DFT results

Within r²SCAN, interstitial H next to interstitial O in alpha-quartz SiO2 (P3221) (charge +1, C1 symmetry, atom: the defect's O, with 1 H and 1 O as neighbours) is found to have a bond angle H-O-O of 103 degrees. Within r2SCAN+rVV10//rev-vdW-DF2, the dissociation of adsorbed OH into adsorbed H and O on Ru(10-11) (remark: not checked against measurements) is found to have a reaction energy with each species adsorbed separately of -0.61 eV. Within LAK on r2SCAN geometries, a Ga atom (bonded to 5 O; to 4 O without the defect; 3.25 Å from the defect) at an O vacancy holding one H (charge -1; as H on metal; the missing O was bonded to 2 In and 1 Zn; nearest metals Zn at 1.4 Å, Ga at 1.5 Å, In at 2.4 Å, Zn at 2.9 Å and Zn at 3.5 Å) in a-InGaZnO<sub>4</sub> (cooling rate 3 K/ps) (remark: such values missed their lab check; a learned potential made the glass; metals trap two of the electrons, and in HSE06 such forms are almost never as stable as charge +1) is found to have a nuclear quadrupole coupling constant C_Q of ⁷¹Ga of 12.5 MHz. a free-standing ZrO<sub>2</sub> slab (parent phase: polar orthorhombic Pca21, orientation: (011), cation layers: 8) (c as the polar axis, uptake of 1 H<sub>2</sub>O per surface in a 38 Å² cell) was studied in r2SCAN+rVV10 (remark: not checked against measurements; it may have no barrier to the lower form; only metastable), where its CN_eff (cation layer 1 from the polarization's positive face) equals 5.8, its CN_eff (cation layer 2 from the polarization's positive face) equals 6.9, its CN_eff (cation layer 3 from the polarization's positive face) equals 6.3, its CN_eff (cation layer 4 from the polarization's positive face) equals 6.4, its CN_eff (cation layer 5 from the polarization's positive face) equals 6.3 and its CN_eff (cation layer 6 from the polarization's positive face) equals 6.6. Within HSE06//r2SCAN+rVV10, an amorphous HfO<sub>2</sub> surface with a starting OH density of 6.7 nm⁻², of which 0.8 nm⁻² has been replaced by fluorine (lateral cell area of 1.20 nm²) (remark: one patch of a glass that a learned potential made) is found to have a ΔV<sub>vac</sub> relative to the unmodified surface, referenced to the bulk-like potential in the slab interior of 0.30 eV. polar orthorhombic ZrO<sub>2</sub> with Ti substituting for 6.25% of the cations (ε = -3% (biaxial), (111) film, Zr<sub>30</sub>Ti<sub>2</sub>O<sub>64</sub> SQS supercell, uniform P reversal along the tetragonal-mediated path) was studied in HSE06 on r2SCAN+rVV10 geometries (remark: not checked against measurements), where its barrier height for polarization switching equals 13.6 meV per formula unit. the first intermediate in the aqueous cleavage of the Si-O bond of SiF3-OPO(OH)2 (a cluster model of phosphosilicate glass) by water (helped by H3PO4) (3 further explicit waters, etchant at 1 mol/L, associative path; at this point: adduct) was studied in ωB97M-V/SMD//B3LYP-D4, where its Wiberg bond index of the Si–O bond to the leaving group equals 0.64, its central Si atomic charge (IAO) equals 2.06 e and its IAO partial charge of the leaving oxygen atom equals -0.98 e. Within ωB97M-V//r2SCAN+rVV10, the reaction Zn* + F* + Hacac(g) → Zn(acac)* + HF(g) at the added Zn atom (originally bonded to 5 F) on ZnF<sub>2</sub>(110) with an extra ZnF<sub>2</sub> formula unit (lateral cell area of 1.65 nm²) (remark: not checked against measurements) is found to have a reaction energy for uptake of the ligand of -0.98 eV. solute Si at a Σ = 3 (110) twist boundary in BCC Mo (solute coverage of one atom per 0.84 nm²) was studied in r²SCAN (remark: not checked against measurements), where its surface binding energy of the solute relative to a substitutional site in bulk Mo, negative for binding, at the most stable site on either fracture surface equals -1.15 eV. A silicon interstitial defect in indium(III) arsenide (defects of charge +2 at 1×10²⁰ cm⁻³, 300 K, single-mode relaxation time approximation, no scattering by free electrons or holes) was studied in r2SCAN + T-matrix and Boltzmann transport (remark: this method missed its lab check on dopants that give free carriers; the defect's scattering is probably a little low; the host's gap nearly or wholly closes in this functional), where its frequency up to which the spectral thermal conductivity integrates to 50% of κ<sub>lat</sub> equals 0.92 THz and its MFP below which phonons contribute 50% of the lattice thermal conductivity equals 480 nm. Within r2SCAN+rVV10, the reaction H2O(g) → OH* + H* (dissociative adsorption) at two neighbouring atoms of a step's edge (bare Si and bare Si) on 2×1-reconstructed Si(001) with unrebonded SB steps, otherwise H-terminated (4.73 nm² slab cell) is found to have a length of the newly formed O-Si bond in the product of 1.66 Å and a length of the newly formed H-Si bond in the product of 1.50 Å. Within transition-state theory on rev-vdW-DF2//r2SCAN+rVV10, Mo(C6H6)2 adsorbed on a full inhibitor layer of butanethiol (bound by BuSH → C4H9* + S* + ½ H2; 2.7 per nm²), less one molecule per cell, on W(110) (clean surface) (lateral cell area: 1.48 nm²) (remark: not checked against measurements; a structure isn't fully relaxed; the inhibitors move aside, over an unknown barrier; with estimated vibrations) is found to have an activation energy of non-dissociative desorption at 250 °C (Arrhenius) of 2.67 eV, a log10 k<sub>des</sub> (k<sub>des</sub> in s⁻¹) for desorption of the intact molecule at 150 °C of -14.2, a log10 k<sub>des</sub> (k<sub>des</sub> in s⁻¹) for desorption of the intact molecule at 250 °C of -8.1 and a log10 k<sub>des</sub> (k<sub>des</sub> in s⁻¹) for desorption of the intact molecule at 350 °C of -4.0. Within HSE, the titanium–vacancy complex (Ti<sub>Ge</sub>–Va<sub>Ge</sub>) in rutile germania (lowest-energy structure on the migration pathway) (remark: a rival form or path lies close; not checked against measurements) is found to have a lowest principal value of the force dipole tensor at defect charge q = -4, Fermi level at the top of the valence band (positive when it dilates the crystal) of 13.5 eV, an intermediate principal value of the force dipole tensor (elastic dipole, positive for dilation of the crystal) in the -4 charge state, E<sub>F</sub> at the valence band top of 21.7 eV and a largest eigenvalue of the defect force-dipole tensor at charge -4, with the Fermi level at the valence band edge (positive when the defect expands the lattice) of 26.3 eV. Within HSE06-D3//r2SCAN+rVV10, CHF<sub>3</sub> on hydroxylated wurtzite ZnO (10-10) with 3.0 on-top OH, 3.0 bridging OH and 3.0 co-adsorbed H<sub>2</sub>O molecules per nm² (molecular adsorption, coverage 0.75 nm⁻²) (remark: not checked against measurements) is found to have an adsorption energy, negative when adsorption is favourable of -0.25 eV. the gas-phase ion-pair formation e⁻ + HfHF3 → HfHF2⁺ + F⁻ + e⁻ was studied in PBE0-D3(BJ)//ωB97X-D3(BJ) (remark: not checked against measurements), where its thermochemical threshold at 0 K equals 11.45 eV. the gas-phase reaction GaEt3 + HF → GaEt2F + C2H6 was studied in r2SCAN-D4//PBE0-D3(BJ), where its reaction enthalpy at 298 K equals -136.7 kJ mol⁻¹. Within LAK on r2SCAN geometries, the 3C polytype of SiC (F-43m) in which gallium substitutes for 1.56% of the carbon atoms (7.6×10²⁰ dopants per cm³) (neutral dopants on a regular lattice, r2SCAN cell of the dopant-free crystal, SOC off) (remark: not checked against measurements) is found to have a computed mean energy of the lowest minority-spin impurity band in the gap (above the valence band edge) of 1.08 eV, a computed bottom of the lowest minority-spin impurity band in the gap (above the valence band edge) of 0.92 eV, a computed top of the lowest minority-spin impurity band in the gap (above the valence band edge) of 1.51 eV, an electron occupation of the lowest spin-down (minority) impurity band in the gap of 96 %, a share on Ga of the lowest minority-spin impurity band in the gap of 31 % and a contribution of the neighbors of Ga to the lowest minority-spin impurity band in the gap of 28 %. Within a collision-limit estimate on r2SCAN-D4//PBE0-D3(BJ), the gas-phase reaction Sr(acac)2 → Sr(acac) + acac (acac: acetylacetonato) (remark: not checked against measurements) is found to have a log₁₀ of the upper-bound high-pressure-limit rate coefficient in s⁻¹ at 200 °C of -32.6, a log₁₀ of the upper-bound high-pressure-limit rate coefficient in s⁻¹ at 300 °C of -23.3 and a log₁₀ of the upper-bound high-pressure-limit rate coefficient in s⁻¹ at 400 °C of -16.8. An O atom (bonded to 3 Zn at 1.83 to 1.96 Å) in amorphous indium gallium zinc oxide with an atomic ratio of In:Ga:Zn = 1:3:6 (defect-free quenched configuration #1) was studied in HSE06 on r2SCAN geometries (remark: such values missed their lab check; a learned potential made the glass), where its ¹⁷O quadrupolar coupling constant C_Q equals 4.56 MHz. the aqueous equilibrium C4H15N3²⁺ ⇌ C4H14N3⁺ + H⁺ (ligand, in any protonation state: diethylenetriamine) was studied in PBE0-D3(BJ)/SMD//B3LYP-D4 with no outer waters and a literature proton hydration energy (remark: the same calculation in ωB97M-V/SMD missed its lab check; the method's mean absolute error on like measurements is 3.8 log units), where its pKa value at 25 °C equals 8.5. Within B2GP-PLYP-D3(BJ)//ωB97X-D3(BJ), gaseous MgEt(OH) (name: ethyl(hydroxo)magnesium) (remark: not checked against measurements) is found to have an ionisation energy (vertical) of 8.96 eV, an adiabatic ionization energy of 8.22 eV, an AEA of 0.16 eV and a vertical detachment energy (VDE) of the anion of 0.62 eV. Within transition-state theory with Eckart tunneling on ωB97M-V//ωB97X-D3(BJ), the gas-phase oxidative addition of HCl to Ir(Me-amd)(CO)<sub>2</sub> to give IrH(Me-amd)Cl(CO)<sub>2</sub> (Me-amd: N,N'-dimethylacetamidinate) (remark: this method missed its lab check on rates; may be far slower at low pressure) is found to have a common logarithm of the high-pressure limiting rate coefficient in cm³ molecule⁻¹ s⁻¹ at 100 °C of -21.3, a common logarithm of the high-pressure limiting rate coefficient in cm³ molecule⁻¹ s⁻¹ at 200 °C of -19.7, a common logarithm of the high-pressure limiting rate coefficient in cm³ molecule⁻¹ s⁻¹ at 300 °C of -18.6 and a common logarithm of the high-pressure limiting rate coefficient in cm³ molecule⁻¹ s⁻¹ at 400 °C of -17.8. The reaction O-H* + Ru(EtCp)(dmpd) → O-Ru(EtCp)* + Hdmpd (Ru(EtCp)(dmpd) = (2,4-dimethylpentadienyl)(ethylcyclopentadienyl)ruthenium) on amorphous Ta2O5 with 4.7 OH per nm² (1.27 nm² cell, gas at 10 Pa) was studied in transition-state theory on rev-vdW-DF2//r2SCAN+rVV10 (remark: not checked against measurements; one patch of a glass that a learned potential made; the slab has a lower form; with estimated vibrations), where its Arrhenius activation energy for desorption of the gaseous product at 250 °C equals 1.73 eV and its log10(k<sub>des</sub>/s⁻¹) of the gaseous product at 250 °C equals 2.9. Within HSE, SrHgPb (P6<sub>3</sub>mc, #186) (after r2SCAN structural relaxation) is found to have an a-axis ρ₀λ figure of merit in the constant-mean-free-path approximation of 87.7 ×10⁻¹⁶ Ω m², a ρ₀λ product along c (constant mean free path approximation) of 109 ×10⁻¹⁶ Ω m² and a ρλ product (constant mean free path, from the direction-averaged conductivity) of 93.7 ×10⁻¹⁶ Ω m². Within BEEF-vdW on rescaled rev-vdW-DF2 geometries, substitutional O at a top-layer Si site of the Si-terminated IrSi(011) surface (O relaxes to an off-site position, axes chosen so that b < a < c) (remark: the same calculation in rev-vdW-DF2 missed its lab check on pure metals; a whole plane shifted sideways, so it may depend on the slab's size) is found to have an incorporation energy of O in place of Si (vs. gaseous H<sub>2</sub>O less H<sub>2</sub> for O, crystalline Si for the removed atom) of 2.73 eV and an energy of the impurity at this site relative to the same kind of site 4.5 Å deep (negative means more stable here) of -2.04 eV. Within DD-PBE0, oxygen interstitial (O_i) in amorphous In-Ga oxide with In:Ga = 1:5 (site relaxing to a peroxide at q = 0, first O: d(O–Ga) = 1.85, 2.34 Å, second O: d(O–Ga) = 1.96 Å, d(O–In) = 2.18 Å) (remark: a learned potential made the glass; not checked against measurements, and a related check on crystals missed; a single hole may be bound too weakly; one site in one model; includes a lasting rearrangement of the glass) is found to have a correlation energy U including structural relaxation of -0.64 eV. Within transition-state theory on r2SCAN+rVV10, bis(ethylcyclopentadienyl)ruthenium adsorbed on a full inhibitor layer of aniline (bound by aniline + OH* → C6H6N* + H2O; 3.6 per nm²) on wz-CoO(0001) with 5.7 bridging OH nm⁻², as a model of the native oxide on cobalt (lateral cell area: 1.40 nm²) (remark: not checked against measurements; with estimated vibrations) is found to have an activation energy of non-dissociative desorption at 250 °C (Arrhenius) of 0.64 eV, a log₁₀ of the Arrhenius prefactor for desorption of the intact molecule, in s⁻¹, at 250 °C of 18.2, a log10 k<sub>des</sub> (k<sub>des</sub> in s⁻¹) for desorption of the intact molecule at 150 °C of 10.5, a log10 k<sub>des</sub> (k<sub>des</sub> in s⁻¹) for desorption of the intact molecule at 250 °C of 12.0 and a log10 k<sub>des</sub> (k<sub>des</sub> in s⁻¹) for desorption of the intact molecule at 350 °C of 13.0. The intrinsic SF on (111) in aluminum antimonide (F-43m, #216) (ε<sub>⊥</sub> = −3% (tension positive), energies as enthalpies at the resulting constant normal stress) was studied in HSE06 on r2SCAN geometries, where its −eΔφ across the fault, going toward the cation face (φ = electrostatic potential) equals 0.011 eV. Within r2SCAN+rVV10, normal Si-O bond near the interface of a-HfO<sub>2</sub> on a-SiO<sub>2</sub> (1.3 Å into the amorphous SiO2 from interface 1, total charge 0, reaction: Si-O + a free H atom → Si• + H-O) (remark: one path at one site in one model; the bonds that change differ from those named; an end point may not be fully relaxed; not checked against measurements) is found to have an energy of the initial state relative to the neutral site alone and a free H atom of -0.12 eV. the CHF<sub>3</sub>/NiAl(110) adsorption system with a bare substrate (molecular adsorption, coverage 1.08 nm⁻²) was studied in vdW-DF2 (remark: the same calculation in r2SCAN+rVV10 missed its lab check), where its adsorption energy, negative when adsorption is favourable equals -0.18 eV. Within HSE06 (partly with r2SCAN force constants) + T-matrix and Boltzmann transport, interstitial Li in zinc-blende GeSi (F-43m) (ordered model, charge +1, no free-carrier scattering, 1e20 defects/cm³) (remark: the same calculation in r2SCAN missed its lab check on dopants that give free carriers; the real, disordered material conducts heat much less well) is found to have a lattice thermal conductivity κ<sub>L</sub> at 200 K of 167 W m-1 K-1, a lattice thermal conductivity κ<sub>L</sub> at 400 K of 84.7 W m-1 K-1 and a lattice thermal conductivity κ<sub>L</sub> at 600 K of 57.0 W m-1 K-1. Within LAK on r2SCAN geometries, an O atom (bonded to 2 In and 1 Zn; 3.61 Å from the defect) at interstitial H (charge -1; as H on metal; nearest metals In at 1.8 Å, Ga at 2.2 Å, Ga at 2.7 Å, Zn at 3.1 Å and In at 3.1 Å) in amorphous indium gallium zinc oxide with an atomic ratio of In:Ga:Zn = 1:2:1 (remark: such values missed their lab check; a learned potential made the glass; usually not the lowest form at this charge) is found to have a ¹⁷O quadrupolar coupling constant C_Q of 5.22 MHz.